First-principles data

formula	symmetry	system	method	remark	result
orthorhombic In3GaP3Bi	Pmm2	-	DFT-PBEsol	metallic, and in good metals electrons carry most of the heat; the lattice part leaves out scattering by electrons, so may be too high	lowest optical phonon at the zone centre (negative if imaginary) 24.51 cm⁻¹; mean lattice thermal conductivity at 300 K 4.733 W/(m K); mean lattice thermal conductivity at 300 K with a single isotope of each element 4.763 W/(m K)
monoclinic intermetallic TaRh	P2_1/m	-	SG4	-	lowest optical phonon at the zone centre (negative if imaginary) 78.58 cm⁻¹
wurtzite MgSe	P6_3mc	-1.5% biaxial strain in the (10-10) plane	DFT-HSE06	-	lowest optical phonon at the zone centre (negative if imaginary) 58.20 cm⁻¹
trigonal Ga5AlSb5As	P3m1	-	PET-MAD-S 1.6 (machine-learned potential)	-	lowest optical phonon at the zone centre (negative if imaginary) 30.84 cm⁻¹; mean lattice thermal conductivity at 300 K 24.49 W/(m K); lattice thermal conductivity across the c axis at 300 K 28.20 W/(m K); lattice thermal conductivity along the c axis at 300 K 17.07 W/(m K); mean lattice thermal conductivity at 300 K with a single isotope of each element 24.89 W/(m K)